Calculated properties

Formula	Symmetry	System	Theory	Mean U by linear response [eV]	Mean V to the ligands by linear response [eV]	D share of the valence-band top by PBEsol+U+V [%]
Ba3Cr2O8	C2	element: Cr	PBEsol+U+V	6.96	2.25	30
NaCuFe2S4	Pmn21	element: Fe	PBEsol+U+V	5.91	0.68	47
CoReO4	Immm	element: Co	PBEsol+U+V	8.80	1.32	38
cesium vanadium trichloride	P63/mmc	element: V	PBEsol+U+V	5.17	0.20	65